Calculated properties

glassy InGaZnO₄, Zn atom (bonded to 4 O; 2.27 Å from the defect) at an O vacancy holding one H (charge +1; as H on metal; the missing O was bonded to 1 Ga and 2 Zn; nearest metals Ga at 1.7 Å, Zn at 2.2 Å, Zn at 2.3 Å, Ga at 3.2 Å and Ga at 3.4 Å) / HSE06 on r2SCAN geometries (remark: such values missed their lab check; a learned potential made the glass; the sign means little, as η is near 1) / quadrupole coupling C_Q of ⁶⁷Zn: 40.7 MHz
alpha-quartz silicon(IV) oxide (P3₂21), H–H defect pair (Hᵢ–Hᵢ), charge 0, atom: Si with 4 O at 1.61 to 1.62 Å, 2.5 Å from the defect / r2SCAN meta-GGA / Bader charge of Si (ground state): 3.23 e / change in the Bader charge of Si (from the perfect crystal): 0.00 e